First-principles data

| Crystal | Space group | Case | expt. | Functional | Remark | Result |
|---|---|---|---|---|---|---|
| α-GaF<sub>3</sub> | - | (10-10) surface, t<sub>film</sub> = 5.8 Å | - | HISS | - | EA 4.65 eV |
| Mg<sub>2</sub>Sc<sub>2</sub>Zr | - | (001)-oriented slab, thickness ≈ 11 Å, indices referred to the ordered cell | - | HSE | - | WF 2.99 eV |
| RuO2 | Pa-3 | Y substituting for Ru, 1 in 8 | - | GGA-PBEsol | - | DOS near E<sub>F</sub> (about ±0.4 eV) 0.590 states/eV per atom |
| CaInAlS<sub>4</sub> | Cmcm | neutral Ca-on-In antisite, 28-atom supercell | - | rev-vdW-DF2 | doubtful | net spin magnetization integrated over the cell 0.328 Bohr magnetons; maximum atom-resolved spin moment 0.085 Bohr magnetons |
| D019 MoCo3 | P63/mmc | - | - | optB86b-vdW | - | DOS near E<sub>F</sub> (about ±0.4 eV) 0.964 states/eV per atom; degree of spin polarisation around E<sub>F</sub> -2.37 %; maximum atom-resolved spin moment 0.369 Bohr magnetons |
| Ba<sub>2</sub>Ga<sub>3</sub>Si | P-6m2 | Sb replacing Si, 1/4 substitution | - | SCAN+rVV10 | doubtful: it includes the strain energy of another functional's geometry | substitution energy -0.56 eV |
| Ba3Ca | P-6m2 | (11-20) surface, 6.3 Å film | - | HSEsol | - | theoretical band gap E<sub>g</sub> 0.00 eV |
| Te<sub>4</sub>AsP<sub>3</sub>S<sub>2</sub> | Cm | - | - | r2SCAN+D3(BJ) | doubtful | mixing energy relative to Te<sub>2</sub>As<sub>2</sub>S and Te<sub>2</sub>P<sub>2</sub>S in the R-3m structure -18.51 meV/atom |
| Al<sub>2</sub>S<sub>3</sub> | R-3 | neutral S vacancy, 70-atom supercell | undoped Al2S3 (wurtzite): band gap = 4.1 eV (298 K) | HSE | - | theoretical largest spacing between adjacent energy levels near the Fermi level 2.138 eV; theoretical E<sub>LUMO</sub> − E<sub>HOMO</sub> 2.138 eV |
| Ti<sub>5</sub>Ru<sub>6</sub>Sb | Immm | neutral Ru vacancy (next to 6 Ru, 2 Sb and 6 Ti), 24-atom supercell | - | r²SCAN | - | average outward displacement of the defect's nearest neighbors -0.029 angstrom; largest displacement of a host atom 0.124 angstrom |
| Au<sub>4</sub>Ag | C2/m | (110) surface, t<sub>film</sub> = 10.3 Å | - | rMS-RPBEl | doubtful: it includes the strain energy of another functional's geometry | surface energy γ 1.01 J m⁻² |
| rock-salt ScN | - | Lu replacing Sc, 1/16 substitution | - | MACE-MPA-0 (machine-learned potential) | - | substitution energy 0.22 eV |